Calculations on the second transition state in the aqueous cleavage of the Si-O bond of Si(OSiH3)2F-OSiH3 (a cluster model of SiO2) by NH2OH (by its O) (3 further explicit waters, etchant at 1 mol/L, associative path; at this point: H transfer) with ωB97M-V/SMD//B3LYP-D4 yield a Wiberg bond index of the Si–O bond to the leaving group of 0.43, an IAO partial charge of the central Si of 1.90 e and a leaving O atom charge (IAO) of -0.91 e.

With ωB97M-V/SMD//B3LYP-D4, we obtain for the intermediate in the aqueous cleavage of the Si-O bond of Si(OH)3-OC(O)CH3 (a cluster model of deposited SiO2) by F⁻ (3 further explicit waters, etchant at 1 mol/L, associative path; at this point: adduct) a Wiberg bond index of the Si–O bond to the leaving group of 0.39, an IAO partial charge of the central Si of 1.91 e, a leaving O atom charge (IAO) of -0.66 e and a new-bond Si–F Wiberg index of 0.51.